{"formula": "InGaZnO₄ in the amorphous phase", "case": "O atom (bonded to 1 In and 3 Zn; 3.00 Å from the defect) at interstitial H (charge -1; as H on metal; nearest metals Zn at 1.7 Å, Zn at 1.7 Å, Ga at 2.2 Å, In at 2.8 Å and In at 3.0 Å)", "xc": "r2SCAN meta-GGA", "remark": "such values missed their lab check; a learned potential made the glass; usually not the lowest form at this charge", "electric quadrupole coupling constant C_Q of the O-17 nucleus [MHz]": -1.05, "quadrupolar asymmetry": 0.50}